Calculated properties

ordered Sc0.25In0.5Al0.25N in P-42m, Cd-for-In substitution (Cd_In), doped with 25% cadmium by AM05 -> M_tot per cell 0.968 Bohr magnetons, largest local magnetic moment (spin contribution) 0.157 Bohr magnetons
ordered Cd0.4Zn0.6Se0.6Te0.4 in Cm, Bi-for-Se substitution (Bi_Se) (next to 4 Zn), 1 in every 9 substituted by HSE06 (remark: doubtful) -> M_tot per cell 0.999 Bohr magnetons
Na5NiSO2 in P4/mmm, neutral vacant Ni site (Va_Ni), 36-atom supercell by PBEsol -> M_tot per cell 3.863 Bohr magnetons, largest local magnetic moment (spin contribution) 0.938 Bohr magnetons
La2Ti2O7 in Cmc21, N substituting for O (site 2 of 7), 7.14% N by r2SCAN -> M_tot per cell 1 Bohr magnetons, largest local magnetic moment (spin contribution) 0.586 Bohr magnetons
ordered In0.5Sc0.5N in Cm, neutral vacant N site (Va_N) (site 3 of 6), 36-atom supercell by r2SCAN -> M_tot per cell 1 Bohr magnetons, largest local magnetic moment (spin contribution) 0.073 Bohr magnetons
Al5P4As in Cm, neutral P vacancy (site 1 of 2), 30-atom cell by SCAN -> M_tot per cell 1 Bohr magnetons, largest local magnetic moment (spin contribution) 0.057 Bohr magnetons
hexagonal cesium magnesium trichloride in P6_3/mmc, neutral native Cs interstitial (Cs_i), 30-atom supercell by PBE+D3(BJ) -> M_tot per cell 0.997 Bohr magnetons, largest local magnetic moment (spin contribution) 0.132 Bohr magnetons
ordered In0.75Ga0.25P0.75Sb0.25 in Pm, neutral vacant P site (Va_P) (next to 4 In), 32-atom supercell by PBE+D3(BJ) (remark: doubtful) -> M_tot per cell 0.000 Bohr magnetons, largest local magnetic moment (spin contribution) 0.000 Bohr magnetons
HfSSe in P-3m1, Ge substituting for Hf (next to 6 S), 1 in 8 by PBE+D3(BJ) -> M_tot per cell 0.080 Bohr magnetons, largest local magnetic moment (spin contribution) 0.012 Bohr magnetons
AlN, Ge substituting for Al in a sheet, 1 in 16 by SCAN (remark: doubtful: the k-mesh, or the interpolation on it, may be too coarse) -> M_tot per cell 0.500 Bohr magnetons, largest local magnetic moment (spin contribution) 0.038 Bohr magnetons
orthorhombic SiS2 in Ibam, Sb substituting for S, 1 in 24 by PBE+D3(BJ) -> M_tot per cell 1.002 Bohr magnetons, largest local magnetic moment (spin contribution) 0.301 Bohr magnetons
ordered Sn1.5GeSi0.5N4 in Imm2, Bi-for-Ge substitution (Bi_Ge), 1 in every 4 substituted by PBE (remark: doubtful) -> M_tot per cell 0.176 Bohr magnetons, largest local magnetic moment (spin contribution) 0.030 Bohr magnetons
InSbNi2O6 in R3, Zn-for-Ni substitution (Zn_Ni) (site 1 of 2), doped with 12.5% zinc by LDA (remark: not the ground state) -> M_tot per cell 14 Bohr magnetons, largest local magnetic moment (spin contribution) 1.532 Bohr magnetons
GeTi3O8 in C222, N-for-O substitution (N_O) (site 1 of 3), doped with 12.5% nitrogen by r2SCAN -> M_tot per cell 1 Bohr magnetons, largest local magnetic moment (spin contribution) 0.538 Bohr magnetons
ordered Ba0.5Sr0.5TiO3 in R3m, neutral vacant Ti site (Va_Ti) (site 1 of 2), 30-atom supercell by optB88-vdW -> M_tot per cell 3.975 Bohr magnetons, largest local magnetic moment (spin contribution) 0.739 Bohr magnetons
CdF2 in I4/mmm, O substituting for F, under -1.2% of biaxial strain in the (001) plane, 6.25% O by r2SCAN+rVV10 -> M_tot per cell 1 Bohr magnetons, largest local magnetic moment (spin contribution) 0.646 Bohr magnetons